Computed values

When Sc$_{4}$TiN$_{4}$P (Cm, #8) (-4.5% biaxial strain in (100), no Poisson relaxation) is calculated with GGA-PBEsol, the average DOS within approximately ±0.2 eV of the Fermi level is 0.201 states/eV per atom, the strain-induced change in total energy is 75.75 meV atom⁻¹ and the direction-averaged in-plane stress σ$_{ip}$ (positive for tension) is -24.29 GPa.
We ran LDA on LaIrGe$_{3}$ (I4mm, #107) and found that its average DOS within approximately ±0.2 eV of the Fermi level is 0.306 states/eV per atom.
We ran LDA on ordered Ge$_{0.125}$Si$_{0.875}$ (R3, #146) (+2.25% shear deformation between [1$\bar{1}$00] and [0001]) and found that its average DOS within approximately ±0.2 eV of the Fermi level is 0.111 states/eV per atom, its strain-induced change in total energy is 1.919 meV atom⁻¹ and its shear stress τ is 1.505 GPa.
We ran r²SCAN on Pt$_{2}$Si$_{3}$C$_{3}$Sn$_{2}$ (P3m1, #156) ((11$\bar{2}$0) plane strained biaxially by +1.2%) and found that its average DOS within approximately ±0.2 eV of the Fermi level is 0.275 states/eV per atom.
We ran vdW-DF-C09 on BAlSb$_{2}$ (R3m, #160) ((0001) plane strained biaxially by -1%) and found that its average DOS within approximately ±0.2 eV of the Fermi level is 0.056 states/eV per atom, its strain-induced change in total energy is 2.126 meV atom⁻¹ and its direction-averaged in-plane stress σ$_{ip}$ (positive for tension) is -1.382 GPa.
We ran LDA on ordered Sn$_{0.25}$Ge$_{0.75}$ (P$\bar{4}$m2, #115) ((100) plane strained biaxially by -1%) and found that its average DOS within approximately ±0.2 eV of the Fermi level is 0.031 states/eV per atom, its strain-induced change in total energy is 2.074 meV atom⁻¹ and its direction-averaged in-plane stress σ$_{ip}$ (positive for tension) is -1.389 GPa.
We ran GGA-PBE on CrB-type SrSi (Cmcm) (+1.2% biaxial strain in the (100) plane) and found that its average DOS within approximately ±0.2 eV of the Fermi level is 0.375 states/eV per atom, its strain-induced change in total energy is 2.099 meV atom⁻¹ and its direction-averaged in-plane stress σ$_{ip}$ (positive for tension) is 0.986 GPa.
When TaPtS2Se2 (P-3m1) (on the lattice of VPtS2Se2) is calculated with GGA-PBE, the average DOS within approximately ±0.2 eV of the Fermi level is 0.346 states/eV per atom.